- RuNiAl2 [#99], +1.5% uniaxial strain along [001]: RPBE density of states within about 0.4 eV of the Fermi energy 0.491 states/eV per atom, strain energy per atom 2.176 meV per atom, axial stress under uniaxial loading (tensile positive) 3.223 GPa
- W5Ge3 [#193], +1% biaxial strain in the (10-10) plane: optB86b-vdW density of states within about 0.4 eV of the Fermi energy 0.706 states/eV per atom